{"formula": "reaction Ru(C6H6)(chd)* → Ru(C6H6)* + chd* on Ru(10-15) precovered with 5.9 O per nm²", "case": "1.69 nm² cell, chd: 1,3-cyclohexadiene", "xc": "rev-vdW-DF2", "remark": "this method missed its lab check on clean surfaces' barriers; the layer rearranges into a higher form than its reference, and a lower one may exist; an adsorbate's ring lies on the surface, and has nearly left its metal; the barrier may be far too high, as the path may not begin at the reactant's lowest pose; the search may have missed a lower arrangement of the layer; no saddle was found on the path", "energy of the proposed path's top above the adsorbed reactant [eV]": 0.80}
{"formula": "the reaction Si2H6* → 2 SiH3* on Mo(321) precovered with 5.4 Si per nm²", "case": "1.11 nm² cell", "xc": "r²SCAN+rVV10//rev-vdW-DF2", "remark": "the same calculation in rev-vdW-DF2 missed its lab check on clean surfaces' barriers; an adsorbate has partly split; it may split as it lands; the barrier may be far too high, as the top wasn't joined to the reactant; no saddle, as the path falls straight to the products; further bonds break past the saddle", "energy of the proposed path's top above the adsorbed reactant [eV]": 0.92}